formula; space group; system; functional; remark; result; expt.
cubic cadmium telluride; -; As_Te-Va_Cd complex; r2SCAN; As_Te–v_Cd can rearrange into a lower defect; pair binding energy (> 0 is attractive) for (As_Te-Va_Cd)[2−] from As_Te[−] + Va_Cd[−] -0.02 eV; -
(112)-oriented tetragonal ordered Mg₀.₅Cd₀.₅Te surface; P4̄m2, #115; outermost layer MgCdTe₂, subsurface MgCdTe₂; r²SCAN+rVV10; -; azimuthally averaged tensile surface stress 0.3 N/m; -
(101)-oriented tetragonal O₄RuSr surface; I4₁/a, #88; outermost layer O, subsurface O, Ru and O, from the bulk band edges; HSE06; -; ionisation energy 7.88 eV; -
ilmenite-type magnesium metasilicate; -; Va_Mg; HSE06; -; "charge-state transition level (−/2−) referenced to the VBM 1.65 eV; charge-state transition level (−/2−) under the CBM 6.49 eV"; -
δ-Sb₂Te; -; dilute limit of Sr doping; r²SCAN+rVV10; "it replaces Sb; with a chemical potential of 0.0 eV for the replaced atom"; heat of solution with respect to the pure elemental solute -3.35 eV; -
cubic BeCd₃Te₄; P4̄3m, #215; Beᵢ; r²SCAN+rVV10 with HSE06 band edges; -; "unpaired-spin count for q = +2 0.00; unpaired-spin count for q = 0 0.00; unpaired-spin count for q = -1 1"; -
(010)-oriented monoclinic ordered Sr₀.₂Ca₀.₈O surface; C2/m, #12; outermost layer SrCa₄O₅, subsurface SrCa₄O₅; r2SCAN; -; "position of filled surface states above the valence band edge 0.60 eV; lowest empty surface level below the bottom of the conduction band 0.90 eV; azimuthally averaged tensile surface stress 0.8 N/m"; -
C12H12Dy2N2O16; P-1; (100) surface, ending in H (out of CH) over H (out of HN), H, half a plane of O, N (out of HN), C, C, CHO (out of CH2O) and 2 O and, on the other side, ending in H (out of CH2O) over CH, H (out of HN), H, H, half a plane of O, H, N (out of HN), C (out of CH) and C; r²SCAN+rVV10; -; "mean surface energy γ 0.44 J/m^2; average tensile surface stress (τ_11 + τ_22)/2 0.0 N/m"; -
Ga27As26N; P1; (10-1) surface, ending in Ga9As8N over Ga, from the bulk band edges; r2SCAN; -; ionisation energy 5.05 eV; -
orthorhombic CdLi₂S₄Sn; Pmn2₁, #31; Sb_Sn, Δμ at the growth limit of lowest defect ΔH_f; r²SCAN with HSE06 band edges; -; formation energy with the Fermi level at midgap 0.29 eV; -
tetragonal Mg₂N₂Zn; I4/mmm, #139; Cr_Mg; r²SCAN with HSE06 band edges; further charges may be stable; emission FWHM at 300 K for electron capture in charge state +3 0.37 eV; -
BaPd2Se4; P21/m; (201) surface, ending in 3 Se over BaPdSe; r²SCAN+rVV10; -; WF 5.02 eV; -
α-quartz silica; -; Ga_Si-N_O complex; r2SCAN; "the host may rearrange around Ga_Si–N_O(+3); Ga_Si–N_O(+3) may not be converged"; charge-state transition level (3+/+) referenced to the VBM 0.08 eV; -
C-type yttrium oxide; -; Zn_Y; HSE06; -; "charge-state transition level (0/−) referenced to the VBM 1.07 eV; charge-state transition level (0/−) under the CBM 4.59 eV"; -
wurtzite beryllium oxide; -; Cuᵢ migration, charge state +1; CCSD(T) embedded in RPA+; this method missed its lab check; barrier height for (0 0 1) in-plane migration 0.45 eV; -
(100)-oriented ReO3-type iron(III) fluoride surface; Pm3̄m, #221; outermost layer half a layer of F, subsurface FeF₂, from the bulk band edges; HSE06; -; ionisation energy 11.78 eV; -
D8m pentatungsten trisilicide; -; dilute limit of Pt doping; r2SCAN; it replaces Si; "E_sol at the solubility limit 0.66 eV; volume difference relative to the pure host 6.6 Å³ per solute atom"; -
Sc7Cl12; R3; (10-10) surface, ending in Cl over Cl, Cl, Sc (out of ScCl), Cl, Sc, Cl, ScCl and Sc, from the bulk band edges; r2SCAN; -; ionisation energy 4.33 eV; -
(0001)-oriented hexagonal tungsten disilicide surface; P6₂22, #180; outermost layer WSi₂, subsurface WSi₂; r2SCAN; -; WF 4.16 eV; WSi2 (I4/mmm): work function = 4.62 eV
(201̄)-oriented monoclinic Ba₂O₁₀P₂U surface; C2/m, #12; outermost layer Ba, subsurface O; r2SCAN; -; E_surf 0.52 J/m^2; -
(101̄1)-oriented rhombohedral Ti₂W₅ surface; R3̄m, #166; outermost layer Ti, subsurface W; r2SCAN; -; E_surf 3.20 J/m^2; -
rhombohedral ordered Cd₀.₈Zn₀.₂Te; R3m, #160; Va_Zn; r²SCAN+rVV10 with HSE06 band edges; -; emission FWHM at 300 K for electron capture in charge state -1 0.32 eV; -
K2TeO3; P-3; F on O's site; r²SCAN with HSE06 band edges; -; "charge-state transition level (+/−) referenced to the VBM 3.04 eV; charge-state transition level (+/−) under the CBM 1.71 eV"; -
(110)-oriented tetragonal CdHg₂MgS₄ surface; I4̄2m, #121; outermost layer Hg₂S₂, subsurface MgCdS₂ and, on the other side, outermost layer MgCdS₂, subsurface Hg₂S₂; r²SCAN+rVV10; -; "mean surface energy γ 0.52 J/m^2; position of filled surface states above the valence band edge 0.18 eV; average tensile surface stress (τ_11 + τ_22)/2 0.2 N/m"; -